Compound  Symmetry  System  Method  Remark  Result  experimental value
orthorhombic ordered Ga$_{0.2}$Al$_{0.8}$As(1 0 0) surface  Imm2  6.1 Å thick  HSE06@PBE  -  calculated E$_g$ (direct) 1.214 eV  -
monoclinic ordered HfSi$_{0.5}$Sn$_{0.5}$(0 1 0) surface  P2$_1$/m  7.8 Å thick  PBEsol  -  surface formation energy 1.64 J m⁻²  -
titanium(IV) oxide (anatase)  -  (1 0 0)-oriented surface, 3.8 Å thick  MACE-MPA-0+D3(BJ) (machine-learned potential)  -  surface formation energy 0.72 J m⁻²  TiO2 (anatase, I41/amd): mean surface energy 0.7 J/m²
cubic red copper oxide(1 1 1) surface  Pn$\bar{3}$m  9.7 Å thick  PBE+D3(BJ)+U  doubtful: it includes the strain energy of another functional's geometry  surface formation energy 1.12 J m⁻²  -
zinc-blende SiGe  F-43m  -  MS2  -  calculated E$_g$ (direct) 2.584 eV  -
hexagonal Hf$_6$In$_5$  P6$_3$/mmc  -  r²SCAN  -  density of states within about 0.4 eV of the Fermi energy 0.844 states/eV per atom  -
triclinic SbI$_3$F$_8$  P$\bar{1}$  -  SevenNet-0+D3(BJ) (machine-learned potential)  -  enthalpy of formation -1.66 eV/atom  -
trigonal Al$_3$P$_2$As(11$\bar{2}$0) surface  P3m1  9.8 Å thick  LDA  doubtful: it includes the strain energy of another functional's geometry  surface formation energy 1.01 J m⁻²  -